First-principles data

tetragonal LiZrPd (P4/nmm); r2SCAN; ε2^inter(0.5 eV): 49; ε2^inter(0.75 eV): 44; ε2^inter(1 eV): 38; ε2^inter(1.25 eV): 25; ε2^inter(1.5 eV): 26; ε2^inter(2 eV): 19
tetragonal In2Ga9Sn (P4/mmm); r2SCAN; ε2^inter(3 eV): 5.3; ε2^inter(5 eV): 1.1
orthorhombic Rh8SnSb2 (Immm); r2SCAN; ε2^inter(3 eV): 14; ε2^inter(5 eV): 6.8
orthorhombic CaCuSn4 (Cmcm); r2SCAN; ε2^inter(3 eV): 13; ε2^inter(5 eV): 4.8
tetragonal Ca2ScAg3 (P4/mmm); r2SCAN; ε2^inter(3 eV): 4.4; ε2^inter(5 eV): 4.0
tetragonal YIr4Si2 (P42/mnm); r2SCAN; ε2^inter(0.5 eV): 28; ε2^inter(0.75 eV): 22; ε2^inter(1 eV): 21; ε2^inter(1.25 eV): 20; ε2^inter(1.5 eV): 23; ε2^inter(2 eV): 22
CuAlSi (F-43m); r2SCAN; ε2^inter(0.5 eV): 23; ε2^inter(0.75 eV): 17; ε2^inter(1 eV): 3.8; ε2^inter(1.25 eV): 4.5; ε2^inter(1.5 eV): 6.3; ε2^inter(2 eV): 19
orthorhombic LaRhZn2 (Cmcm); r2SCAN; ε2^inter(3 eV): 15; ε2^inter(5 eV): 6.8
orthorhombic SrCaZnGa (Amm2); r2SCAN; ε2^inter(3 eV): 5.8; ε2^inter(5 eV): 4.5
tetragonal Ca2Pd5In (I4/mmm); r2SCAN; ε2^inter(0.5 eV): 25; ε2^inter(0.75 eV): 20; ε2^inter(1 eV): 32; ε2^inter(1.25 eV): 42; ε2^inter(1.5 eV): 26; ε2^inter(2 eV): 20
monoclinic SrGa2Al3 (C2/m); r2SCAN; ε2^inter(0.5 eV): 69; ε2^inter(0.75 eV): 49; ε2^inter(1 eV): 44; ε2^inter(1.25 eV): 43; ε2^inter(1.5 eV): 34; ε2^inter(2 eV): 30
monoclinic Cu2Au6Ge (C2/m); r2SCAN; ε2^inter(3 eV): 9.0; ε2^inter(5 eV): 5.5